Q: What does r²SCAN+rVV10 give for boron-doped wurtzite Al₀.₆₇Sc₀.₃₃N (8.33% of cation sites) ((0001) film at 0% biaxial strain, one quasi-random Al28Sc16B4N48 cell)?
A: The mean Bader charge on Al atoms is 2.49 e, the mean Bader charge on Sc atoms is 1.89 e, the mean Bader charge on B atoms is 2.25 e and the mean Bader charge on N atoms is -2.27 e.

Q: What does r²SCAN+rVV10 give for polar orthorhombic (Pca21) Hf₀.₅Zr₀.₅O₂ with Al on 6.25% of the cation sites and compensating vacancies on 1.56% of the O sites ((111) film at -1% biaxial strain, one quasi-random Hf15Zr15Al2O63 cell)?
A: The mean Bader charge on Al atoms is 2.59 e, the mean Bader charge on Hf atoms is 2.73 e, the mean Bader charge on Zr atoms is 2.68 e and the mean Bader charge on O atoms is -1.37 e.

Task: estimate the r²SCAN+rVV10 result for lanthanum-doped wurtzite AlN (8.33% of cation sites) ((0001) film at -3% biaxial strain, one quasi-random Al44La4N48 cell).
Answer: mean Bader charge on Al atoms 2.50 e, mean Bader charge on La atoms 1.78 e and mean Bader charge on N atoms -2.44 e

Task: estimate the r²SCAN+rVV10 result for Zn/Ge co-substituted wurtzite AlN with cation-site fractions of 25% Zn and 25% Ge (stress-free, one quasi-random Al24Zn12Ge12N48 cell).
Answer: mean Bader charge on Al atoms 2.50 e, mean Bader charge on Zn atoms 1.12 e, mean Bader charge on Ge atoms 2.07 e and mean Bader charge on N atoms -2.05 e

Task: estimate the r²SCAN+rVV10 result for tetragonal (P42/nmc) ZrO2 with Al on 6.25% of the cation sites, compensating vacancies on 1.56% of the O sites and uncompensated vacancies on 1.56% of the O sites (stress-free, one quasi-random Zr30Al2O62 cell).
Answer: mean Bader charge on Al atoms 2.58 e, mean Bader charge on Zr atoms 2.65 e and mean Bader charge on O atoms -1.37 e

Q: What does r²SCAN+rVV10 give for Mg/Ti co-substituted wurtzite AlN with cation-site fractions of 8.33% Mg and 8.33% Ti ((0001) film at +1% biaxial strain, one quasi-random Al40Mg4Ti4N48 cell)?
A: The mean Bader charge on Al atoms is 2.50 e, the mean Bader charge on Mg atoms is 1.70 e, the mean Bader charge on Ti atoms is 2.05 e and the mean Bader charge on N atoms is -2.39 e.

Task: estimate the r²SCAN+rVV10 result for lanthanum-doped wurtzite Al₀.₇₅Sc₀.₂₅N (16.7% of cation sites) (stress-free, one quasi-random Al28Sc12La8N48 cell).
Answer: mean Bader charge on Al atoms 2.48 e, mean Bader charge on La atoms 1.80 e, mean Bader charge on Sc atoms 1.88 e and mean Bader charge on N atoms -2.21 e

Q: What does r²SCAN+rVV10 give for Zn/Ti co-substituted wurtzite AlN with cation-site fractions of 8.33% Zn and 8.33% Ti ((0001) film at +1% biaxial strain, one quasi-random Al40Zn4Ti4N48 cell)?
A: The mean Bader charge on Al atoms is 2.50 e, the mean Bader charge on Zn atoms is 1.10 e, the mean Bader charge on Ti atoms is 2.05 e and the mean Bader charge on N atoms is -2.34 e.

Task: estimate the r²SCAN+rVV10 result for rock salt AlN with Zn on 16.7% of the cation sites and Zr on 16.7% of the cation sites (stress-free, one quasi-random Al32Zn8Zr8N48 cell).
Answer: mean Bader charge on Al atoms 2.53 e, mean Bader charge on Zr atoms 2.36 e, mean Bader charge on Zn atoms 1.17 e and mean Bader charge on N atoms -2.27 e

Task: estimate the r²SCAN+rVV10 result for HfO₂:Al (12.5 cat%) in the monoclinic P21/c phase with compensating V_O on 3.12% of sites (clamped to the polar phase's (001) plane at 0% biaxial strain, in its own lowest orientation, one quasi-random Hf28Al4O62 cell).
Answer: mean Bader charge on Al atoms 2.60 e, mean Bader charge on Hf atoms 2.71 e and mean Bader charge on O atoms -1.39 e

Task: estimate the r²SCAN+rVV10 result for Zn/Ta co-substituted wurtzite AlN with cation-site fractions of 16.7% Zn and 8.33% Ta (stress-free, one quasi-random Al36Zn8Ta4N48 cell).
Answer: mean Bader charge on Al atoms 2.50 e, mean Bader charge on Zn atoms 1.11 e, mean Bader charge on Ta atoms 2.51 e and mean Bader charge on N atoms -2.27 e

Task: estimate the r²SCAN+rVV10 result for ZB Al₀.₆₇Sc₀.₃₃N containing germanium dopants on 6.25% of cation sites and compensating cation vacancies at a site fraction of 2.08% (stress-free, one quasi-random Al28Sc16Ge3N48 cell).
Answer: mean Bader charge on Al atoms 2.48 e, mean Bader charge on Sc atoms 1.87 e, mean Bader charge on Ge atoms 2.01 e and mean Bader charge on N atoms -2.20 e

Task: estimate the r²SCAN+rVV10 result for layered hexagonal (held flat) Al0.67Sc0.33N with Be on 2.08% of the cation sites and O on 2.08% of the anion sites (stress-free, one quasi-random Al31Sc16BeN47O cell).
Answer: mean Bader charge on Al atoms 2.51 e, mean Bader charge on Sc atoms 1.88 e, mean Bader charge on Be atoms 1.74 e, mean Bader charge on N atoms -2.30 e and mean Bader charge on O atoms -1.51 e

Task: estimate the r²SCAN+rVV10 result for ZB AlN containing germanium dopants on 12.5% of cation sites and compensating cation vacancies at a site fraction of 4.17% (stress-free, one quasi-random Al40Ge6N48 cell).
Answer: mean Bader charge on Al atoms 2.49 e, mean Bader charge on Ge atoms 2.06 e and mean Bader charge on N atoms -2.33 e

Task: estimate the r²SCAN+rVV10 result for antipolar orthorhombic (Pbca) HfO2 with Al on 6.25% of the cation sites and compensating vacancies on 1.56% of the O sites (clamped to the polar phase's (001) plane at -1% biaxial strain, in its own lowest orientation, one quasi-random Hf30Al2O63 cell).
Answer: mean Bader charge on Al atoms 2.60 e, mean Bader charge on Hf atoms 2.72 e and mean Bader charge on O atoms -1.38 e

Q: What does r²SCAN+rVV10 give for layered h-Al₀.₇₅Sc₀.₂₅N (constrained flat) with 18.8 cat.% Be and charge-compensating nitrogen vacancies (6.25% of N sites) (stress-free, one quasi-random Al27Sc12Be9N45 cell)?
A: The mean Bader charge on Al atoms is 2.50 e, the mean Bader charge on Be atoms is 1.73 e, the mean Bader charge on Sc atoms is 1.87 e and the mean Bader charge on N atoms is -2.35 e.